Computed values

cubic O3Y2 in Ia-3, point defect O_i, charge 0, atom: Y with 7 O at 2.21 to 2.36 Å, 2.2 Å from the defect
functional: PBEsol ΔSCF on r²SCAN geometries
remark: such values missed their lab check, which had only other elements
core-level Y 3d binding-energy shift (relative to the same site in the perfect crystal): -0.21 eV
core-level Y 3d binding-energy shift (relative to the mean over Y's sites in the perfect crystal): -0.23 eV